With Boltzmann equation in r2SCAN+rVV10, we obtain for Sr₄HfSb₄ (P-43n) (temperature: 300) a lattice thermal conductivity (κ_xx + κ_yy + κ_zz)/3 at 300 K (r2SCAN, BTE) of 1.13 W/m-K, a lattice thermal conductivity along the least conductive direction at 300 K (BTE, r2SCAN) of 1.13 W/m-K, a lattice thermal conductivity anisotropy ratio κ_max/κ_min at 300 K (BTE, r2SCAN) of 1.00, an average frequency-normalised phonon broadening at 300 K from r2SCAN including dispersion interactions of 2.0 % and a relative coherence contribution to the lattice thermal conductivity at 300 K (dispersion-corrected r2SCAN) of 21 %.
Calculations on BHSe (P6₃mc) (temperature: 300, grain: 20) with Boltzmann equation in r2SCAN+rVV10 yield a lattice thermal conductivity (κ_xx + κ_yy + κ_zz)/3 at 300 K (r2SCAN, BTE) of 27.96 W/m-K, a lattice thermal conductivity along the least conductive direction at 300 K (BTE, r2SCAN) of 1.82 W/m-K, a lattice thermal conductivity anisotropy ratio κ_max/κ_min at 300 K (BTE, r2SCAN) of 22.58, a r2SCAN BTE mode-averaged phonon linewidth normalized by frequency at 300 K of 1.27 %, a proportion of κ_L due to wave-like phonon tunnelling at 300 K (Boltzmann equation, r2SCAN) of 0.54 % and an average lattice thermal conductivity at 300 K for a grain size of 20 nm (r2SCAN+rVV10) of 7.3 W/m-K.
With Boltzmann equation in r2SCAN+rVV10, we obtain for Mg4VS5 (I4/m) (temperature: 300, grain: 20) (remark: without scattering by spins) a lattice thermal conductivity (κ_xx + κ_yy + κ_zz)/3 at 300 K (r2SCAN, BTE) of 15.01 W/m-K, a lattice thermal conductivity along the least conductive direction at 300 K (BTE, r2SCAN) of 14.42 W/m-K, a lattice thermal conductivity anisotropy ratio κ_max/κ_min at 300 K (BTE, r2SCAN) of 1.12 and an average lattice thermal conductivity at 300 K for a grain size of 20 nm (r2SCAN+rVV10) of 5.8 W/m-K.
Calculations on LuCuO₂ (R-3m) (temperature: 300) with Boltzmann equation in r2SCAN yield a lattice thermal conductivity (κ_xx + κ_yy + κ_zz)/3 at 300 K (r2SCAN, BTE) of 20.21 W/m-K, a lowest directional κ_L at 300 K (r2SCAN) of 19.2 W/m-K, a lattice thermal conductivity anisotropy ratio κ_max/κ_min at 300 K (BTE, r2SCAN) of 1.15, a r2SCAN BTE mode-averaged phonon linewidth normalized by frequency at 300 K of 1.50 % and a proportion of κ_L due to wave-like phonon tunnelling at 300 K (Boltzmann equation, r2SCAN) of 0.46 %.
With Boltzmann equation in r2SCAN, we obtain for AgZn₃AuO₅ (Cm) (temperature: 300) a lattice thermal conductivity (κ_xx + κ_yy + κ_zz)/3 at 300 K (r2SCAN, BTE) of 14.26 W/m-K, a lowest directional κ_L at 300 K (r2SCAN) of 7.15 W/m-K, a r2SCAN anisotropy ratio (max/min) of the lattice thermal conductivity κ_L at 300 K of 3.4, a r2SCAN average phonon linewidth-to-frequency ratio at 300 K of 1.1 % and a proportion of κ_L due to wave-like phonon tunnelling at 300 K (Boltzmann equation, r2SCAN) of 1.11 %.
With Boltzmann equation in r2SCAN, we obtain for Pb3Sb4O9 (R3) (temperature: 300) a lattice thermal conductivity (κ_xx + κ_yy + κ_zz)/3 at 300 K (r2SCAN, BTE) of 0.46 W/m-K, a lattice thermal conductivity along the least conductive direction at 300 K (BTE, r2SCAN) of 0.43 W/m-K, a lattice thermal conductivity anisotropy ratio κ_max/κ_min at 300 K (BTE, r2SCAN) of 1.17, a r2SCAN BTE mode-averaged phonon linewidth normalized by frequency at 300 K of 7.09 % and a proportion of κ_L due to wave-like phonon tunnelling at 300 K (Boltzmann equation, r2SCAN) of 53.62 %.
Calculations on ZnPd₃O₇ (R-3) (temperature: 300) with Boltzmann equation in r2SCAN yield a lattice thermal conductivity (κ_xx + κ_yy + κ_zz)/3 at 300 K (r2SCAN, BTE) of 38.56 W/m-K, a lowest directional κ_L at 300 K (r2SCAN) of 7.98 W/m-K, a r2SCAN anisotropy ratio (max/min) of the lattice thermal conductivity κ_L at 300 K of 6.7, a r2SCAN average phonon linewidth-to-frequency ratio at 300 K of 0.6 % and a proportion of κ_L due to wave-like phonon tunnelling at 300 K (Boltzmann equation, r2SCAN) of 1.01 %.
With Boltzmann equation in r2SCAN+rVV10, we obtain for SnGeTe₂ (R3m) (temperature: 300) a lattice thermal conductivity (κ_xx + κ_yy + κ_zz)/3 at 300 K (r2SCAN, BTE) of 1.77 W/m-K, a lattice thermal conductivity along the least conductive direction at 300 K (BTE, r2SCAN) of 1.39 W/m-K, a lattice thermal conductivity anisotropy ratio κ_max/κ_min at 300 K (BTE, r2SCAN) of 1.41, a r2SCAN BTE mode-averaged phonon linewidth normalized by frequency at 300 K of 2.80 % and a proportion of κ_L due to wave-like phonon tunnelling at 300 K (Boltzmann equation, r2SCAN) of 7.00 %.
With Boltzmann equation in r2SCAN, we obtain for orthorhombic zinc germanium dinitride (temperature: 300) a lattice thermal conductivity (κ_xx + κ_yy + κ_zz)/3 at 300 K (r2SCAN, BTE) of 63.51 W/m-K, a lowest directional κ_L at 300 K (r2SCAN) of 60.1 W/m-K, a lattice thermal conductivity anisotropy ratio κ_max/κ_min at 300 K (BTE, r2SCAN) of 1.11, a r2SCAN BTE mode-averaged phonon linewidth normalized by frequency at 300 K of 0.72 % and a proportion of κ_L due to wave-like phonon tunnelling at 300 K (Boltzmann equation, r2SCAN) of 0.33 %.
Calculations on Be2Si9S20 (P-42m) (temperature: 300) with Boltzmann equation in r2SCAN yield a lattice thermal conductivity (κ_xx + κ_yy + κ_zz)/3 at 300 K (r2SCAN, BTE) of 3.94 W/m-K, a lowest directional κ_L at 300 K (r2SCAN) of 2.19 W/m-K, a r2SCAN anisotropy ratio (max/min) of the lattice thermal conductivity κ_L at 300 K of 3.4, a r2SCAN average phonon linewidth-to-frequency ratio at 300 K of 1.4 % and a proportion of κ_L due to wave-like phonon tunnelling at 300 K (Boltzmann equation, r2SCAN) of 10.00 %.
Calculations on CaPb₂SnTe₄ (R-3m) (temperature: 300) with Boltzmann equation in r2SCAN yield a lattice thermal conductivity (κ_xx + κ_yy + κ_zz)/3 at 300 K (r2SCAN, BTE) of 0.69 W/m-K, a lattice thermal conductivity along the least conductive direction at 300 K (BTE, r2SCAN) of 0.62 W/m-K, a lattice thermal conductivity anisotropy ratio κ_max/κ_min at 300 K (BTE, r2SCAN) of 1.17, a r2SCAN BTE mode-averaged phonon linewidth normalized by frequency at 300 K of 7.56 % and a proportion of κ_L due to wave-like phonon tunnelling at 300 K (Boltzmann equation, r2SCAN) of 35.89 %.
With Boltzmann equation in r2SCAN+rVV10, we obtain for SrAl₂Ge₂As₂ (R-3m) (temperature: 300) a lattice thermal conductivity (κ_xx + κ_yy + κ_zz)/3 at 300 K (r2SCAN, BTE) of 14.58 W/m-K, a vdW-corrected r2SCAN phonon thermal conductivity κ_ph in the direction of poorest heat conduction at 300 K of 10.55 W/m-K, a maximum-to-minimum directional phonon thermal conductivity ratio at 300 K from vdW-corrected r²SCAN of 1.6, an average frequency-normalised phonon broadening at 300 K from r2SCAN including dispersion interactions of 0.6 % and a proportion of κ_L due to wave-like phonon tunnelling at 300 K (Boltzmann equation, r2SCAN) of 1.00 %.
Calculations on CaAs₂O₆ (P6₃/mcm) (temperature: 300) with Boltzmann equation in r2SCAN yield a lattice thermal conductivity (κ_xx + κ_yy + κ_zz)/3 at 300 K (r2SCAN, BTE) of 18.80 W/m-K, a lowest directional κ_L at 300 K (r2SCAN) of 8.30 W/m-K, a lattice thermal conductivity anisotropy ratio κ_max/κ_min at 300 K (BTE, r2SCAN) of 2.88, a r2SCAN BTE mode-averaged phonon linewidth normalized by frequency at 300 K of 0.83 % and a proportion of κ_L due to wave-like phonon tunnelling at 300 K (Boltzmann equation, r2SCAN) of 2.50 %.
Calculations on Rb₂CuAl₃Te₆ (C2/c) (temperature: 300) with Boltzmann equation in r2SCAN yield a lattice thermal conductivity (κ_xx + κ_yy + κ_zz)/3 at 300 K (r2SCAN, BTE) of 0.46 W/m-K, a lattice thermal conductivity along the least conductive direction at 300 K (BTE, r2SCAN) of 0.29 W/m-K, a lattice thermal conductivity anisotropy ratio κ_max/κ_min at 300 K (BTE, r2SCAN) of 2.01, a r2SCAN BTE mode-averaged phonon linewidth normalized by frequency at 300 K of 4.51 % and a proportion of κ_L due to wave-like phonon tunnelling at 300 K (Boltzmann equation, r2SCAN) of 36.69 %.
Calculations on sulvanite Cu3VS4 (P-43m) (temperature: 300, grain: 50) with Boltzmann equation in r2SCAN+rVV10 yield a lattice thermal conductivity (κ_xx + κ_yy + κ_zz)/3 at 300 K (r2SCAN, BTE) of 10.85 W/m-K, a lattice thermal conductivity along the least conductive direction at 300 K (BTE, r2SCAN) of 10.85 W/m-K, a lattice thermal conductivity anisotropy ratio κ_max/κ_min at 300 K (BTE, r2SCAN) of 1.00, a r2SCAN BTE mode-averaged phonon linewidth normalized by frequency at 300 K of 1.43 %, a proportion of κ_L due to wave-like phonon tunnelling at 300 K (Boltzmann equation, r2SCAN) of 1.14 % and an average lattice thermal conductivity at 300 K for a grain size of 50 nm (r2SCAN+rVV10) of 3 W/m-K.
With Boltzmann equation in r2SCAN+rVV10, we obtain for CuAlTe₂ (copper aluminium ditelluride) (I-42d) (temperature: 300) a lattice thermal conductivity (κ_xx + κ_yy + κ_zz)/3 at 300 K (r2SCAN, BTE) of 11.01 W/m-K, a lattice thermal conductivity along the least conductive direction at 300 K (BTE, r2SCAN) of 10.77 W/m-K, a lattice thermal conductivity anisotropy ratio κ_max/κ_min at 300 K (BTE, r2SCAN) of 1.03, a r2SCAN BTE mode-averaged phonon linewidth normalized by frequency at 300 K of 0.93 % and a proportion of κ_L due to wave-like phonon tunnelling at 300 K (Boltzmann equation, r2SCAN) of 1.00 %. Experiment gives it a thermal conductivity of 0.0325 W/(cm K), or 3.25 W/(m K) (chalcopyrite).